Computed values

rearranged form of amorphous InGaZnO4 with OH, then modified (added HCl: 5.2 per nm²), recoil ejection of H2O from the surface, kick along the outward normal to the group H2O as a whole, which has no covalent bonds to the surface and whose O lies 1.08 Å below the highest atom, 1.16 nm² cell at 0 K, one trajectory after a recoil of 1.122 eV / r2SCAN molecular dynamics (remark: may be off, as the trajectory didn't conserve energy well; a learned potential made the glass) / force on H2O at 16.3 fs (positive back toward the surface) 0.66 eV/Å / force on H2O at 34.3 fs (positive back toward the surface) 0.42 eV/Å / force on H2O at 55.3 fs (positive back toward the surface) 0.21 eV/Å / force on H2O at 79.3 fs (positive back toward the surface) 0.15 eV/Å / force on H2O at 106.3 fs (positive back toward the surface) 0.06 eV/Å / force on H2O at 134.8 fs (positive back toward the surface) 0.06 eV/Å